{"compound": "Sc2Rh5P2", "space_group": "P4/mmm", "method": "r²SCAN", "stiffness matrix element C11 [GPa]": 302, "stiffness matrix element C12 [GPa]": 122, "stiffness matrix element C13 [GPa]": 140, "stiffness matrix element C33 [GPa]": 287, "stiffness matrix element C44 [GPa]": 96.7, "stiffness matrix element C66 [GPa]": 108}
{"compound": "Mn3Pt4Au", "space_group": "Pmmm, No. 47", "method": "r²SCAN", "stiffness matrix element C11 [GPa]": 264, "stiffness matrix element C12 [GPa]": 158, "stiffness matrix element C13 [GPa]": 156, "stiffness matrix element C22 [GPa]": 262, "stiffness matrix element C23 [GPa]": 134, "stiffness matrix element C33 [GPa]": 259}
{"compound": "Ba4Pt2Au", "space_group": "I-42d", "method": "r²SCAN", "stiffness matrix element C11 [GPa]": 58.5, "stiffness matrix element C12 [GPa]": 17.9, "stiffness matrix element C13 [GPa]": 18.4, "stiffness matrix element C33 [GPa]": 59.2, "stiffness matrix element C44 [GPa]": 9.7, "stiffness matrix element C66 [GPa]": 7.1}
{"compound": "BaMg3Sn2", "space_group": "C2/m, No. 12", "method": "r²SCAN", "stiffness matrix element C11 [GPa]": 70.7, "stiffness matrix element C12 [GPa]": 16.1, "stiffness matrix element C13 [GPa]": 26.8, "stiffness matrix element C22 [GPa]": 85.1, "stiffness matrix element C23 [GPa]": 21.5, "stiffness matrix element C33 [GPa]": 61.5}
{"compound": "Ag2GaGeTe4", "space_group": "I-4, No. 82", "method": "r2SCAN+rVV10", "stiffness matrix element C16 [GPa]": 2.2}
{"compound": "LaAg2F6", "space_group": "C2/m, No. 12", "method": "r²SCAN", "remark": "elastically unstable", "stiffness matrix element C46 [GPa]": 4.4}
{"compound": "CaZn10Al2", "space_group": "Fmmm", "method": "r²SCAN", "stiffness matrix element C44 [GPa]": 71.4, "stiffness matrix element C55 [GPa]": 60.5, "stiffness matrix element C66 [GPa]": 55.2}
{"compound": "Mn(C3H6O)2(SCN)2", "space_group": "P-1, No. 2", "method": "r2SCAN+rVV10", "stiffness matrix element C24 [GPa]": -0.8, "stiffness matrix element C25 [GPa]": -0.3, "stiffness matrix element C26 [GPa]": 1.3, "stiffness matrix element C34 [GPa]": 0.2, "stiffness matrix element C35 [GPa]": 1.5, "stiffness matrix element C36 [GPa]": -0.9}